Computed values

r2SCAN+U run on Fr3PuO4(OH)2·3H2O [C2/c, #15] finished: hydrogen 1s occupation number per atom = 0.4, DOS-weighted average of E − E_VBM over occupied H 1s states = -6.59 eV